Calculated properties

Mg_i^0 in SrMg6Zn4 (No. 187) (33-atom supercell, referenced to the pure elements) was studied in PBEsol, where its formation energy equals 1.61 eV. V_S^0 in Sc4PS4 (No. 87) (36-atom supercell, referenced to the pure elements) was studied in HSE06 (remark: doubtful: it includes the strain energy of another functional's geometry), where its formation energy equals 4.50 eV.